First-principles data

According to MACE-MPA-0 (machine-learned potential), YSiO in R-3m, #166 has a bulk modulus K of 100 GPa.